According to r2SCAN+rVV10, CsAuTeSe2 (space group C2/m) has an area-weighted mean surface energy from the Wulff construction of 0.21 J m-2, a proportion of the equilibrium particle surface occupied by the dominant facet type of 44 %, an equilibrium crystal shape (ECS) flatness of 1.14, an elongation of the Wulff polyhedron of 1.21, a sphericity of the Wulff shape of 0.89 and a ΔE_f (5 nm particle) of -0.485 eV per atom.